First-principles data

a substrate-free Hf0.5Zr0.5O2 film with a thickness of 8 cation layers, cut parallel to the (101) plane of the polar Pca21 crystal (c as the polar axis, Hf layers alternating with Zr layers, each surface carrying 1 adsorbed HF per 37 Å²) was studied in r2SCAN+rVV10 (remark: not checked against measurements; only metastable; rough), where its singlet-to-triplet excitation energy equals 4.7 eV.